Simulation summary

According to DFT (PBEsol), monoclinic Cs3RbAu2P2 (No. 6) has an average electron effective mass of 0.38 m_e.